First-principles data

We ran r2SCAN+U on orthorhombic LiNiO$_{4}$V (Pnma, no. 62) and found that its largest atomic magnetic moment is 1.69 μB, its J$_{s}$ is 0.00 T and its magnetic energy difference ΔE = E$_{other}$ − E$_{FM}$ (lowest-energy other order) is -16 meV per magnetic atom.

We ran r²SCAN on hexagonal Ca$_{2}$Ge$_{3}$La$_{3}$ (P6$_{3}$/mcm, no. 193) and found that its largest atomic magnetic moment is 0.07 μB, its J$_{s}$ is 0.00 T and its unsigned degree of spin polarisation at E$_{F}$ is 0.00 %.

When ThTiSi (I4/mmm) is calculated with r²SCAN, the largest atomic magnetic moment is 0.99 μB, the J$_{s}$ is 0.00 T, the unsigned degree of spin polarisation at E$_{F}$ is 0.00 % and the magnetic energy difference ΔE = E$_{other}$ − E$_{FM}$ (lowest-energy other order) is -5 meV per magnetic atom.

We ran r²SCAN on hexagonal N$_{2}$TaTi (P6$_{3}$/mmc, no. 194) (remark: the magnetic order is undecided) and found that its largest atomic magnetic moment is 0.28 μB, its J$_{s}$ is 0.13 T, its unsigned degree of spin polarisation at E$_{F}$ is 5 % and its magnetic energy difference ΔE = E$_{other}$ − E$_{FM}$ (lowest-energy other order) is 2 meV per magnetic atom.